First-principles data

Ga2O3 in the amorphous phase, Ga atom (bonded to 4 O at 1.80 to 1.86 Å), quenched sample no. 8, free of defects by HSE06 on r²SCAN geometries (remark: such values missed their lab check; a learned potential made the glass) -> C_Q(⁷¹Ga) -20.3 MHz
non-crystalline In-Ga oxide of metal composition In:Ga = 1:2, Ga atom (bonded to 4 O; 3.01 Å from the defect) at interstitial H (charge -1; as H on metal; nearest metals Ga at 1.5 Å, Ga at 2.5 Å, Ga at 3.0 Å, Ga at 3.1 Å and Ga at 3.3 Å) by HSE06 on r²SCAN geometries (remark: such values missed their lab check; a learned potential made the glass; usually not the lowest form at this charge; the sign means little, as η is near 1) -> C_Q(⁷¹Ga) 21.2 MHz
non-crystalline In-Ga oxide of metal composition In:Ga = 1:1, Ga atom (bonded to 6 O; to 5 O without the defect; 2.32 Å from the defect) at interstitial H (charge -1; as a hydroxyl; nearest metals Ga at 2.3 Å, In at 2.6 Å, In at 2.7 Å, Ga at 2.7 Å and Ga at 2.7 Å) by LAK on r²SCAN geometries (remark: such values missed their lab check; a learned potential made the glass; metals trap two of the electrons, and in HSE06 such forms are almost never as stable as charge +1; includes a lasting rearrangement of the glass; the sign means little, as η is near 1) -> C_Q(⁷¹Ga) 12.8 MHz
amorphous InGaZnO_x (In/Ga/Zn molar ratio 2/3/1), Ga atom (with a share of the trapped electrons; neighbours O at 1.87, 1.89 and 1.91 Å; nearest metal In at 2.62 Å; 1.72 Å from the defect) at an O vacancy holding one H (charge -1; as H on metal; the missing O was bonded to 1 In and 2 Ga; nearest metals Ga at 1.7 Å, In at 1.8 Å, Ga at 2.1 Å, Ga at 3.0 Å and Ga at 3.5 Å) by r²SCAN (remark: such values missed their lab check; a learned potential made the glass; the structure isn't a minimum in HSE06; metals trap two of the electrons, and in HSE06 such forms are almost never as stable as charge +1; includes a lasting rearrangement of the glass) -> C_Q(⁷¹Ga) -13.5 MHz, quadrupole asymmetry parameter η 0.15
non-crystalline In-Ga oxide of metal composition In:Ga = 3:1, Ga atom (bonded to 4 O; 3.02 Å from the defect) at an O vacancy holding two H (charge 0; as two H on metals; the missing O was bonded to 2 In and 2 Ga; nearest metals Ga at 1.8 Å, In at 2.3 Å, Ga at 2.5 Å, In at 2.6 Å and Ga at 3.5 Å) by HSE06 on r²SCAN geometries (remark: such values missed their lab check; a learned potential made the glass) -> C_Q(⁷¹Ga) -13.4 MHz
non-crystalline Ga-Zn oxide of metal composition Ga:Zn = 5:1, Ga atom (bonded to 5 O at 1.85 to 2.02 Å), quenched sample no. 4, free of defects by r²SCAN (remark: such values missed their lab check; a learned potential made the glass; the sign means little, as η is near 1) -> C_Q(⁷¹Ga) 11.5 MHz, quadrupole asymmetry parameter η 0.90
non-crystalline In-Ga oxide of metal composition In:Ga = 1:5, Ga atom (bonded to 5 O at 1.88 to 2.05 Å), quenched sample no. 3, free of defects by r²SCAN (remark: such values missed their lab check; a learned potential made the glass; the sign means little, as η is near 1) -> C_Q(⁷¹Ga) 22.3 MHz, quadrupole asymmetry parameter η 0.91
amorphous Ga-Zn oxide (Ga:Zn = 2:1), Ga atom (bonded to 4 O; 3.81 Å from the defect) at an O vacancy holding one H (charge +1; as H on metal; the missing O was bonded to 2 Ga and 1 Zn; nearest metals Ga at 1.8 Å, Zn at 2.1 Å, Ga at 2.7 Å, Ga at 3.6 Å and Ga at 3.6 Å) by r²SCAN (remark: such values missed their lab check; a learned potential made the glass) -> C_Q(⁷¹Ga) -12.4 MHz, quadrupole asymmetry parameter η 0.55
amorphous In-Ga-Zn oxide (In:Ga:Zn = 1:2:1), Ga atom (bonded to 4 O; 2.86 Å from the defect) at interstitial H (charge +1; as a hydroxyl; nearest metals Ga at 2.3 Å, Ga at 2.4 Å, In at 2.8 Å, Ga at 2.9 Å and In at 3.0 Å) by HSE06 on r²SCAN geometries (remark: such values missed their lab check; a learned potential made the glass; includes a lasting rearrangement of the glass) -> C_Q(⁷¹Ga) -15.3 MHz
InGaZnO4 in the amorphous phase, Ga atom (bonded to 4 O; 3.41 Å from the defect) at an O vacancy with one H 2.4 Å away (charge -1; as H on metal; the missing O was bonded to 3 In and 1 Ga; the metals nearest to the vacant site are Ga at 1.4 Å, In at 1.9 Å, In at 2.1 Å, In at 2.5 Å and Ga at 3.4 Å) by HSE06 on r²SCAN geometries (remark: such values missed their lab check; a learned potential made the glass; it may ionize in a larger cell; metals trap two of the electrons, and in HSE06 such forms are almost never as stable as charge +1) -> C_Q(⁷¹Ga) 16.1 MHz
non-crystalline Ga-Zn oxide of metal composition Ga:Zn = 1:2, Ga atom (with a share of the trapped electrons; neighbours O at 1.87, 1.89 and 1.93 Å; nearest metal Zn at 2.43 Å; 4.1 Å from the defect) at interstitial H (charge -1; as a hydroxyl; nearest metals Ga at 2.3 Å, Zn at 2.4 Å, Zn at 2.6 Å, Zn at 2.7 Å and Zn at 3.0 Å) by r²SCAN (remark: such values missed their lab check; a learned potential made the glass; metals trap two of the electrons, and in HSE06 such forms are almost never as stable as charge +1; includes a lasting rearrangement of the glass) -> C_Q(⁷¹Ga) -14.9 MHz, quadrupole asymmetry parameter η 0.86
amorphous InGaZnO_x (In/Ga/Zn molar ratio 2/1/3), Ga atom (bonded to 5 O; 3.76 Å from the defect) at interstitial H (charge -1; as a hydroxyl; nearest metals Zn at 2.3 Å, In at 2.5 Å, Zn at 2.6 Å, In at 2.8 Å and In at 2.8 Å) by HSE06 on r²SCAN geometries (remark: such values missed their lab check; a learned potential made the glass; it may ionize in a larger cell; metals trap two of the electrons, and in HSE06 such forms are almost never as stable as charge +1) -> C_Q(⁷¹Ga) 10.8 MHz